Calculated properties

Task: estimate the DFT (r2SCAN) result for a (101)-oriented surface of tetragonal Ga<sub>2</sub>MgTe<sub>4</sub> (I-42m) (thickness t = 10.7 Å).
Answer: γ<sub>surf</sub> 0.3 J/m^2

Q: What does DFT-LDA give for the (11-20) surface of SrMg2F6 (P-31m) (10.5 Å film) (remark: doubtful: it includes the strain energy of another functional's geometry)?
A: The γ<sub>surf</sub> is 1.0 J/m^2.

Task: estimate the MS0 result for a (100)-oriented surface of tetragonal In<sub>2</sub>Se<sub>5</sub> (I4/m) (thickness t = 10.9 Å) (remark: doubtful: it includes the strain energy of another functional's geometry).
Answer: γ<sub>surf</sub> 0.2 J/m^2

Q: What does DFT (PBEsol) give for a (100)-oriented surface of tetragonal Bi<sub>2</sub>Ba<sub>4</sub>O (I4mm) (thickness t = 13.0 Å)?
A: The γ<sub>surf</sub> is 0.6 J/m^2.

Task: estimate the DFT (r2SCAN) result for the (110) surface of MgNi2Sb (Fm-3m) (4.3 Å film).
Answer: γ<sub>surf</sub> 0.8 J/m^2

Task: estimate the hybrid DFT (HSE06) result for the (110) surface of Hf4MnRh3 (P4/mmm) (9.1 Å film) (remark: doubtful: it includes the strain energy of another functional's geometry).
Answer: γ<sub>surf</sub> 1.9 J/m^2

Task: estimate the DFT (PBEsol) result for a (110)-oriented surface of monoclinic In<sub>3</sub>Se<sub>4</sub> (C2/m) (thickness t = 3.8 Å).
Answer: γ<sub>surf</sub> 0.3 J/m^2

Q: What does hybrid DFT (HSE06) give for a (110)-oriented surface of orthorhombic CuPt (Pmc2<sub>1</sub>) (thickness t = 7.9 Å) (remark: doubtful: it includes the strain energy of another functional's geometry)?
A: The γ<sub>surf</sub> is 1.8 J/m^2.

Q: What does hybrid DFT (HSE06) give for a (0001)-oriented surface of rhombohedral Bi<sub>6</sub>AuPd<sub>3</sub>Sb<sub>2</sub> (R-3) (thickness t = 11.9 Å) (remark: doubtful: it includes the strain energy of another functional's geometry)?
A: The γ<sub>surf</sub> is 0.7 J/m^2.

Task: estimate the PET-OMat-S (machine-learned potential) result for a (11-20)-oriented surface of hexagonal ZnPtBa (P6<sub>3</sub>/mmc) (thickness t = 6.6 Å).
Answer: γ<sub>surf</sub> 0.6 J/m^2

Q: What does DFT (r2SCAN) give for a (100)-oriented surface of orthorhombic ScLuO<sub>3</sub> (Pnma) (thickness t = 11.3 Å)?
A: The γ<sub>surf</sub> is 1.5 J/m^2.

Q: What does DFT (PBEsol) give for a (010)-oriented surface of monoclinic Ni<sub>2</sub>PdGe<sub>2</sub> (Pm) (thickness t = 5.5 Å)?
A: The γ<sub>surf</sub> is 1.6 J/m^2.